Computed values

Q: What does HSE06@PBE give for a sheet of GeSSe (on the lattice of SnSSe) (remark: doubtful)?
A: The electron affinity χ is 5.69 eV.

Q: What does HSE06@PBE give for an atomically thin sheet of ordered As$_{2}$S$_{1.5}$Se$_{1.5}$ (isotropic in-plane strain of +2%) (remark: doubtful)?
A: The electron affinity χ is 4.41 eV.

Task: estimate the SCAN result for an atomically thin sheet of PtTe$_{2}$.
Answer: electron affinity χ 3.98 eV

Task: estimate the r2SCAN result for a sheet of CdTeMoO6.
Answer: electron affinity χ 4.74 eV

Task: estimate the PBE result for an atomically thin sheet of ordered Mo$_{0.5}$W$_{0.5}$S$_{1.5}$Se$_{0.5}$ (remark: doubtful).
Answer: electron affinity χ 4.17 eV

Task: estimate the rev-vdW-DF2 result for an atomically thin sheet of GeTe.
Answer: electron affinity χ 3.57 eV

Task: estimate the PW91 result for an atomically thin sheet of ordered MoSe$_{0.5}$S$_{1.5}$ (uniaxial Δa/a$_{0}$ = -0.8%, with a the shortest lattice vector).
Answer: electron affinity χ 3.99 eV

Q: What does PBEsol give for an atomically thin sheet of InSbSTe$_{2}$ (remark: doubtful)?
A: The electron affinity χ is 4.89 eV.

Q: What does HSE06 give for an atomically thin sheet of ordered AlSe$_{0.5}$S$_{0.5}$?
A: The electron affinity χ is 3.76 eV.

Task: estimate the PBEsol result for an atomically thin sheet of GeBiSbSe$_{4}$ (remark: doubtful).
Answer: electron affinity χ 5.60 eV

Q: What does PBE give for a sheet of WTiMoS6 (+1% uniaxial strain in its plane, at right angles to a shortest lattice vector)?
A: The electron affinity χ is 5.83 eV.

Q: What does LDA give for an atomically thin sheet of NbReS$_{4}$?
A: The electron affinity χ is 4.75 eV.

Q: What does PBE give for an atomically thin sheet of Pb$_{5}$SnO$_{6}$ (remark: doubtful)?
A: The electron affinity χ is 1.93 eV.

Q: What does PBE give for an atomically thin sheet of HfS$_{2}$?
A: The electron affinity χ is 5.09 eV.

Q: What does HSE06 give for an atomically thin sheet of MnBi$_{2}$S$_{4}$?
A: The electron affinity χ is 4.57 eV.

Task: estimate the r2SCAN result for an atomically thin sheet of MnBi$_{2}$Te$_{4}$.
Answer: electron affinity χ 4.00 eV

Task: estimate the HSE06 result for an atomically thin sheet of SnPbSe$_{2}$ (remark: doubtful).
Answer: electron affinity χ 2.82 eV

Task: estimate the LDA result for an atomically thin sheet of ZrS$_{2}$ (isotropic in-plane strain of +1%).
Answer: electron affinity χ 5.53 eV

Task: estimate the PBEsol0 result for an atomically thin sheet of As$_{6}$SSe$_{4}$Te$_{4}$ (in the unit cell of Sb$_{6}$SSe$_{4}$Te$_{4}$) (remark: doubtful: a control may not isolate what it is meant to, or may not be quite as described).
Answer: electron affinity χ 4.11 eV

Task: estimate the LDA result for an atomically thin sheet of BiSb$_{3}$S$_{6}$ (remark: doubtful).
Answer: electron affinity χ 5.49 eV

Task: estimate the PBE0@PBE result for an atomically thin sheet of ordered GeS$_{0.5}$Se$_{0.5}$.
Answer: electron affinity χ 2.76 eV

Task: estimate the PBE result for an atomically thin sheet of Bi$_{2}$Te$_{3}$.
Answer: electron affinity χ 4.49 eV

Q: What does LDA give for an atomically thin sheet of ordered Sn$_{0.5}$Si$_{0.25}$Ge$_{0.25}$Se$_{2}$ (isotropic in-plane strain of +1.2%)?
A: The electron affinity χ is 5.75 eV.

Task: estimate the LDA result for an atomically thin sheet of CdSMoO$_{6}$.
Answer: electron affinity χ 6.16 eV